DFT results

Crystal; System; Theory; Remark; Result
amorphous In-Ga-Zn-O (In:Ga:Zn = 2:1:1); "O atom (bonded to 2 In and 1 Ga; 2.96 Å from the defect) at an O vacancy (charge 0; the missing O was bonded to 3 In and 1 Ga; nearest metals In at 1.8 Å, Ga at 1.9 Å, In at 2.6 Å, In at 3.4 Å and In at 3.6 Å)"; r²SCAN; "such values missed their lab check; a learned potential made the glass"; "¹⁷O C_Q 2.64 MHz; electric field gradient asymmetry parameter 0.60"
gas-phase dissociation MoCl3(NCMe)2 → MoCl3(NCMe) + MeCN; NCMe: acetonitrile; ωB97M-V//ωB97X-D3(BJ); not checked against measurements; BDE at 0 K 1.08 eV